First-principles data

Formula	Space group	Case	Functional	Remark	Result
GaRh3O6	R3	temperature: 300	r²SCAN	-	LTC in the direction of easiest heat flow at 300 K from the phonon Boltzmann equation at the r2SCAN level 31.42 W/m-K; average LTC at 300 K excluding isotope scattering, from r2SCAN Boltzmann transport calculations 30.93 W/m-K; r2SCAN BTE 4ph share of heat-carrying phonon scattering at T = 300 K 3.0 %; phonon MFP at 50% of cumulative κL at 300 K from the Boltzmann transport equation with r2SCAN 144.4 nm; κph,a (300 K, r2SCAN BTE) 31.42 W/m-K; κ_lat,b (300 K, BTE, r2SCAN) 31.42 W/m-K
epsilon-OTi	-	gap: HSE06, wavelength: 365, period: 100, width: 30, height: 150	Meep, on r²SCAN	-	extinction ratio of the wire-grid polariser at a wavelength of 365 nm 27.9 dB; WGP transmission T (λ = 365 nm) 67 %
Hf3Te2Se4	P31m	(2-1-13) surface	r²SCAN+rVV10	-	γ_surf 0.5 J/m²
Li6BiTe2	P-3m1	(10-10) surface	r²SCAN+D4	-	γ_surf 0.3 J/m²
lithium samarium iodide (Li3SmI6)	No. 12	-	r²SCAN+rVV10	4f levels left out	theoretical electronic band gap 3.4 eV
Al2BaF2Mg3O10Si2	No. 5	-	HSE	-	theoretical electronic band gap 7.0 eV
calcium nickel scandium oxide (Ca3Ni8ScO16)	No. 6	-	r²SCAN	-	max. atomic moment 1.31 μ_B; μ_0M_s 0.39 T; Fermi-level spin polarization magnitude 100 %; magnetic energy difference ΔE = E_other − EFM (lowest-energy other order) 8 meV per magnetic atom
sodium selenide (Na3Se4)	No. 1	-	r²SCAN+rVV10	-	formation energy from the elements -0.8 eV atom⁻¹
Mg3Al3N5	R3m	-	r²SCAN	-	high-frequency dielectric constant ε∞ (r2SCAN) 4.46
ScAlTeO6	P312	-	HSE	-	theoretical electronic band gap 5.3 eV
Fe2NSiV3	No. 227	no spin	r²SCAN	-	cell volume per atom 11 Å³ per atom
terbium copper antimonide (Tb3Cu3Sb4)	No. 220	-	HSE	4f levels left out	theoretical electronic band gap 0.6 eV